First-principles data

r²SCAN+SOC predicts that Zn4Cd2SeS5 (space group P1) (+3% uniaxial strain along [001]) has a calculated min. direct gap of 1.884 eV.
r²SCAN+SOC predicts that Ag2Ru4WTa (space group C2/m) (on the lattice of TaWRu4Ir2) has a density of states within about 0.2 eV of the Fermi energy of 0.689 states/eV per atom.